Calculated properties

| crystal | method | remark | E$_{TS}$ − E$_{IS}$, with the adsorbed reactant as initial state [eV] | transition-state level on the energy profile, with the gas-phase reactant as zero [eV] |
|---|---|---|---|---|
| HCHO* dissociation to HCO* + H* at the (0001) surface of ruthenium | rev-vdW-DF2 | this method missed its lab check | 0.13 | -1.27 |
| CH$_3$CHCH$_2$* dissociation to CH$_2$CHCH$_2$* + H* at the (111) surface of molybdenum | RPBE//rev-vdW-DF2 | - | 0.33 | -0.21 |